First-principles data

Calculations on the reaction O-H* + Hf(OiPr)4 → O-Hf(OiPr)3* + iPrOH (Hf(OiPr)4 = tetraisopropoxohafnium) at a full inhibitor layer of (dimethylamino)trimethylsilane (bound by SiMe3(NMe2) + H* → SiC3H9* + C2H7N; 2.5 per nm²) on amorphous HfO2 with 6.7 OH per nm² (1.19 nm² cell, gas at 10 Pa) with transition-state theory on ωB97M-V//r2SCAN+rVV10 (remark: not checked against measurements; a surface atom is drawn up, over an unknown barrier; one patch of a glass that a learned potential made; with estimated vibrations) yield a Arrhenius activation energy of desorption of the gaseous product (250 °C) of 0.70 eV and a log10 of the rate constant of desorption of the gaseous product in s⁻¹ (250 °C) of 10.6.
With transition-state theory on optB88-vdW//r2SCAN+rVV10, we obtain for HfCl4 adsorbed on a full inhibitor layer of (3-aminopropyl)triethoxysilane (bound by APTES → SiC7H18NO2* + C2H5O*; 1.3 per nm²), less one molecule per cell, on clean W(110) (1.48 nm² cell) (remark: not checked against measurements; with estimated vibrations) a Arrhenius activation energy of molecular desorption (250 °C) of 2.92 eV, a log10 of the rate constant of molecular desorption in s⁻¹ (150 °C) of -16.5, a log10 of the rate constant of molecular desorption in s⁻¹ (250 °C) of -9.9 and a log10 of the rate constant of molecular desorption in s⁻¹ (350 °C) of -5.3.